triclinic C₂₂H₂₄CuN₄O₄ (No. 2) was studied in r²SCAN+rVV10, where its elastic constant C24 equals 1.8 GPa, its elastic constant C25 equals -4.2 GPa, its elastic constant C26 equals -8.8 GPa, its elastic constant C34 equals 0.8 GPa, its elastic constant C35 equals -1.3 GPa and its elastic constant C36 equals 1.5 GPa.

Within r2SCAN, tetragonal CaFe₂Al₂B (No. 123) is found to have an elastic constant C11 of 234 GPa, an elastic constant C12 of 14.8 GPa, an elastic constant C13 of 35.7 GPa, an elastic constant C33 of 172 GPa, an elastic constant C44 of 71.8 GPa and an elastic constant C66 of 50.0 GPa.

Mg2PdO4 (Cmmm) was studied in r2SCAN, where its elastic constant C11 equals 207 GPa, its elastic constant C12 equals 65.2 GPa, its elastic constant C13 equals 43.1 GPa, its elastic constant C22 equals 242 GPa, its elastic constant C23 equals 66.0 GPa and its elastic constant C33 equals 330 GPa.

orthorhombic TmRhGe (No. 62) was studied in r2SCAN, where its elastic constant C11 equals 213 GPa, its elastic constant C12 equals 74.0 GPa, its elastic constant C13 equals 94.4 GPa, its elastic constant C22 equals 225 GPa, its elastic constant C23 equals 126 GPa and its elastic constant C33 equals 202 GPa.

Within r²SCAN+rVV10, monoclinic YScIn₂Te₄ (No. 10) is found to have an elastic constant C44 of 32.1 GPa, an elastic constant C55 of 31.7 GPa, an elastic constant C66 of 24.3 GPa, an elastic constant C15 of -13.3 GPa, an elastic constant C25 of 13.5 GPa and an elastic constant C35 of 0.0 GPa.

tetragonal Zn₂NF (No. 122) was studied in r2SCAN, where its elastic constant C11 equals 92.6 GPa, its elastic constant C12 equals 90.0 GPa, its elastic constant C13 equals 86.2 GPa, its elastic constant C33 equals 159 GPa, its elastic constant C44 equals 41.3 GPa and its elastic constant C66 equals 41.5 GPa.

orthorhombic YNiGa₄ (No. 63) was studied in r2SCAN, where its elastic constant C44 equals 44.4 GPa, its elastic constant C55 equals 68.9 GPa and its elastic constant C66 equals 50.9 GPa.

monoclinic Ba₃Sr₂CaTe₆ (No. 12) was studied in r²SCAN+rVV10, where its elastic constant C46 equals -5.3 GPa.

CaFe2O4 (Cmcm) was studied in r²SCAN+U, where its elastic constant C44 equals 103 GPa, its elastic constant C55 equals 82.4 GPa and its elastic constant C66 equals 78.3 GPa.

triclinic C₁₈H₂₀N₂O₁₄S₂ (No. 2) was studied in r²SCAN+rVV10, where its elastic constant C11 equals 38.2 GPa, its elastic constant C12 equals 14.2 GPa, its elastic constant C13 equals 15.9 GPa, its elastic constant C22 equals 22.6 GPa, its elastic constant C23 equals 15.2 GPa and its elastic constant C33 equals 41.0 GPa.

trigonal MgAg₃Zn₈ (No. 156) was studied in r2SCAN, where its elastic constant C11 equals 173 GPa, its elastic constant C12 equals 53.9 GPa, its elastic constant C13 equals 58.8 GPa, its elastic constant C33 equals 156 GPa, its elastic constant C44 equals 36.8 GPa and its elastic constant C14 equals 0.5 GPa.

orthorhombic Ru₃RhGa₄ (No. 47) was studied in r2SCAN, where its elastic constant C44 equals 81.8 GPa, its elastic constant C55 equals 115 GPa and its elastic constant C66 equals 115 GPa.

Within r2SCAN, monoclinic LaCrO₄(OH) (No. 14) is found to have an elastic constant C44 of 22.0 GPa, an elastic constant C55 of 45.4 GPa, an elastic constant C66 of 25.5 GPa, an elastic constant C15 of -5.5 GPa, an elastic constant C25 of 3.5 GPa and an elastic constant C35 of -4.0 GPa.

Within r2SCAN, Ba3(BO3)As (P63/mmc) is found to have an elastic constant C11 of 112 GPa, an elastic constant C12 of 37.4 GPa, an elastic constant C13 of 26.3 GPa, an elastic constant C33 of 60.5 GPa and an elastic constant C44 of 25.1 GPa.

cubic LiGaCr₄Se₈ (No. 216) was studied in r2SCAN, where its elastic constant C11 equals 96.5 GPa, its elastic constant C12 equals 49.9 GPa and its elastic constant C44 equals 38.5 GPa.

Within r2SCAN, triclinic Ba₂Co₂Ge₂C (No. 2) is found to have an elastic constant C44 of 27.8 GPa, an elastic constant C55 of 20.6 GPa, an elastic constant C66 of 28.5 GPa, an elastic constant C14 of -4.4 GPa, an elastic constant C15 of -3.9 GPa and an elastic constant C16 of -13.3 GPa.

Within r2SCAN, Ca2AuSn2 (C2/m) is found to have an elastic constant C46 of 3.4 GPa.

Within r2SCAN, orthorhombic CaLu₂O₄ (No. 63) is found to have an elastic constant C44 of 91.1 GPa, an elastic constant C55 of 29.1 GPa and an elastic constant C66 of 76.1 GPa.

Within r²SCAN+U, Cr2V4O13 (P21/c) is found to have an elastic constant C46 of 9.3 GPa.

hexagonal CuVS₂ (No. 194) was studied in r2SCAN, where its elastic constant C11 equals 117 GPa, its elastic constant C12 equals 7.2 GPa, its elastic constant C13 equals 46.1 GPa, its elastic constant C33 equals 395 GPa and its elastic constant C44 equals 15.0 GPa.

orthorhombic PdSb₂ (No. 58) was studied in r2SCAN, where its elastic constant C11 equals 115 GPa, its elastic constant C12 equals 65.3 GPa, its elastic constant C13 equals 90.7 GPa, its elastic constant C22 equals 182 GPa, its elastic constant C23 equals 52.4 GPa and its elastic constant C33 equals 129 GPa.

tetragonal Sr₅Zn₃ (No. 140) was studied in r2SCAN, where its elastic constant C11 equals 35.9 GPa, its elastic constant C12 equals 12.2 GPa, its elastic constant C13 equals 16.6 GPa, its elastic constant C33 equals 33.2 GPa, its elastic constant C44 equals 13.3 GPa and its elastic constant C66 equals 11.4 GPa.

Within r2SCAN, triclinic La₂As₄O₉ (No. 2) is found to have an elastic constant C45 of 0.5 GPa, an elastic constant C46 of 3.3 GPa and an elastic constant C56 of -3.1 GPa.

Bi(TeO3)F (Pca21) was studied in r2SCAN, where its elastic constant C44 equals 9.1 GPa, its elastic constant C55 equals 34.0 GPa and its elastic constant C66 equals 20.3 GPa.